Calculations on a (001) slab of MnFe$_{2}$Co$_{2}$ in No. 12 (4.4 Å thick film) with DFT (PBEsol) yield a calculated E$_{gap}$ of 0.0 eV.

With DFT (PBEsol), we obtain for a (110) slab of NbNiSi in No. 216 (6.0 Å thick film) an average nearest-neighbor distance of 2.370 Å, a separation of the film's two opposite outermost atomic planes of 4.093 Å and a closest atom–atom distance of 2.324 Å.

Calculations on As$_{S}$ (3-fold site) in a sheet of ordered Bi$_{2}$S$_{1.5}$Te$_{1.5}$ (1/6 substitution) with revPBE+D3(BJ) (remark: doubtful) yield a vacuum work function of 5.6 eV.

Calculations on a (0001) slab of SnO$_{2}$ in No. 154 (6.3 Å thick film) with DFT (r2SCAN) yield an E$_{surf}$ of 1.0 J/m^2.

With DFT (PBEsol), we obtain for RuPt$_{2}$RhNi$_{2}$ in No. 5 a mean atomic volume of 13 A^3/atom.

Calculations on LaY$_{2}$H$_{6}$F$_{3}$ in No. 166 with DFT (r2SCAN) yield a polycrystalline shear modulus in the Voigt-Reuss-Hill approximation of 30.49 GPa, a Hill-averaged Young's modulus of 79.48 GPa, a maximum zone-centre vibrational frequency of the computational cell of 1370 1/cm and a ΔH$_{mix}$ relative to LaH$_{2}$F (P6/mmm) and YH$_{2}$F (P6/mmm) of 8.087 meV atom⁻¹.

With DFT (PBEsol), we obtain for ordered Rb$_{0.75}$Na$_{0.25}$F in No. 221 a formation energy per atom of -2.6 eV atom⁻¹.

Calculations on neutral H$_{i}$ in hcp Rh in No. 194 (36-atom supercell, referenced to the pure elements) with DFT (LDA) (remark: doubtful: it includes the strain energy of another functional's geometry) yield a defect formation enthalpy ΔH$_{f}$ of -0.2 eV.

Calculations on Ni$_{Pt}$ in half-Heusler YPtBi (1/8 substitution) with DFT (r2SCAN) (remark: doubtful) yield a substitution energy of 1.3 eV.

Calculations on Ge$_{B}$ (site 3 of 3) in AlBP$_{2}$ in No. 156 (1/9 substitution) with SCAN yield a calculated widest DOS gap near the Fermi level E$_{F}$ of 0.228 eV and a calculated highest occupied to lowest unoccupied eigenvalue gap of 0.000 eV.

With HSE06@PBE, we obtain for an isolated sheet of Mg$_{3}$ICl$_{5}$ in No. 157 (2-layer-thick film) (remark: doubtful) a CBM depth below vacuum of 1.9 eV.

Calculations on a (10$\bar{1}$0) slab of ordered Mg$_{0.5}$Zn$_{0.5}$Se in No. 186 (3.5 Å thick film) with SevenNet-l3i5 (machine-learned potential) yield an E$_{surf}$ of 0.3 J/m^2.